Calculated properties

We ran r2SCAN+rVV10 on TiW(110) [bcc (110)]/ZnSe(110) (remark: this method failed a lab check: work of separation) and found that its work of separation W_sep is 2.17 J/m².
We ran r2SCAN+rVV10 with HSE06 band edges on the SrS(100)/Ta₃I₇(001) interface and found that its Ev(SrS) - Ev(Ta₃I₇) is 0.45 eV and its Ec(SrS) - Ec(Ta₃I₇) is 2.62 eV.
When Mg₃Nb₆O₁₁(11-20)/Si(110) is calculated with r2SCAN+rVV10, the work of separation W_sep is 1.82 J/m², the shortest distance across the interface is 1.67 angstrom and the interfacial dipole shift is -1.09 eV.
We ran HSE on S substituting for Si at the C54-TiSi₂(010)/Si(001) interface (1.35·10¹⁴ at./cm²) (remark: the contact is strongly strained; an idealized interface; the same calculation in r2SCAN failed its lab check) and found that its interfacial segregation energy (Si bulk reference) is -2.77 eV, its interface segregation energy relative to bulk C54-TiSi₂ is -0.90 eV and its solution energy difference of the dopant, C54-TiSi₂ minus Si is -1.88 eV.
When a Mo₂B/diamond(001) Schottky contact is calculated with r²SCAN, the interfacial energy is 3.79 J/m².
When Ga(111)/PbS(110) is calculated with r2SCAN+rVV10 (remark: this method failed a lab check: work of separation), the work of separation W_sep is 1.04 J/m².
When K₂PdCl₄(100)/TlAgTe(100) is calculated with r2SCAN+rVV10, the work of separation W_sep is 0.36 J/m², the shortest distance across the interface is 3.19 angstrom and the interfacial dipole shift is -0.95 eV.
We ran r2SCAN+rVV10 with HSE06 band edges on the Ba₂ZnAs₂(010)/PbS(100) interface and found that its Ev(Ba₂ZnAs₂) - Ev(PbS) is 0.34 eV.
When PtSn(10-11) deposited on AlSb(110) is calculated with r2SCAN+rVV10 with HSE06 band edges (remark: this method failed a lab check: a barrier's change between two metals on one substrate), the Schottky barrier height for electrons is 1.04 eV and the Schottky barrier height for holes is 0.51 eV.
We ran r2SCAN+rVV10 with HSE06 band edges on the In₄Sn₃O₁₂(001)/tetragonal ZrO₂(100) interface and found that its Ev(In₄Sn₃O₁₂) - Ev(ZrO₂) is -0.53 eV and its Ec(In₄Sn₃O₁₂) - Ec(ZrO₂) is -3.44 eV.
We ran r2SCAN+rVV10 on SiB₃(110)/Ge(110) and found that its work of separation W_sep is 2.39 J/m², its shortest distance across the interface is 2.06 angstrom and its interfacial dipole shift is -0.60 eV.
We ran r2SCAN+rVV10 with HSE06 band edges on the Ba₃Nb₂O₈(0001)/PbS(100) interface and found that its Ev(Ba₃Nb₂O₈) - Ev(PbS) is -3.09 eV.
When a ZrSe₃/ZrSe₂ van der Waals heterostructure is calculated with r2SCAN+rVV10 with HSE06 band edges, the Ec(ZrSe₃) - Ec(ZrSe₂) is 0.323 eV.
When P42/mnm MnO2(101) on R-3 NiTiO3(0001) is calculated with r2SCAN+rVV10, the work of separation W_sep is 1.00 J/m², the shortest distance across the interface is 1.86 angstrom and the interfacial dipole shift is 1.00 eV.
We ran r²SCAN on a V₃Si/AlP(001) Schottky contact and found that its interfacial energy is 0.61 J/m².
When ThNiSn(110)/YBO₃(100) is calculated with r2SCAN+rVV10, the work of separation W_sep is 2.15 J/m², the shortest distance across the interface is 2.48 angstrom and the interfacial dipole shift is 1.03 eV.
We ran r2SCAN+rVV10 on MgF₂(110)/Ca₃SiO(001) and found that its work of separation W_sep is 0.87 J/m², its shortest distance across the interface is 2.33 angstrom and its interfacial dipole shift is 0.99 eV.
When the amorphous Al₂O₃/crystalline Hf₃Nb interface, interfacial oxygen 7 nm⁻² is calculated with r²SCAN (remark: a learned potential made the glass), the separated-electrode WF is 3.889 eV and the unrelaxed work of adhesion is 2.232 J/m².
When I4mm BaSrTi2O6(100) [perovskite (110)] on F-43m BP(110) is calculated with r2SCAN+rVV10 with HSE06 band edges, the Ev(BaSrTi₂O₆) - Ev(BP) is -2.50 eV and the Ec(BaSrTi₂O₆) - Ec(BP) is -1.14 eV.
When Fm-3m NdSb(100) on F-43m InAs(110) is calculated with r2SCAN+rVV10 (remark: this method failed a lab check: work of separation), the work of separation W_sep is 0.52 J/m².
When an Y₃Si₅/Si(001) Schottky contact, with Sn segregated at the interface is calculated with r²SCAN, the interfacial energy is 1.08 J/m².
When ScSe(100) deposited on Rb₂P₃(011) is calculated with r2SCAN+rVV10 with HSE06 band edges (remark: this method failed a lab check: a barrier's change between two metals on one substrate), the Schottky barrier height for electrons is 0.24 eV and the Schottky barrier height for holes is 1.12 eV.
We ran r2SCAN+rVV10 on La₃TaO₇(110)/AgCuS(100) and found that its work of separation W_sep is 1.03 J/m², its shortest distance across the interface is 1.83 angstrom and its interfacial dipole shift is -2.04 eV.
We ran dielectric-dependent PBE0 on amorphous Al0.9Ga0.1O1.5 on InAlAs2 (remark: a learned potential made the glass; this method failed its lab check) and found that its calculated band-gap energy of the gate insulator is 6.797 eV.